Task: estimate the r2SCAN meta-GGA result for TlMnAs3S6 (10-10) (space group P31c) (half a layer of S termination above S, As, Tl, As, S, 2 S, As, S, 2 Mn, S, As, 2 S, S, As, Tl, As, S, 2 S and S, from the bulk band edges).
Answer: electron affinity 3.78 eV

Q: What does r²SCAN+U give for AgMgNiF6 (001) (space group C2/c) (half a layer of Ag termination above 3 F, from the bulk band edges)?
A: The electron affinity is 6.84 eV.

Q: What does r2SCAN meta-GGA give for Sr4RhO6 (02-21) (space group R-3c) (O (out of Sr2O2) termination above O and Sr2Rh, from the bulk band edges)?
A: The electron affinity is 3.54 eV.

Task: estimate the HSE06 hybrid DFT result for Na2S2O7 (001) (space group P-1) (O termination above 2 O, from the bulk band edges).
Answer: electron affinity 1.45 eV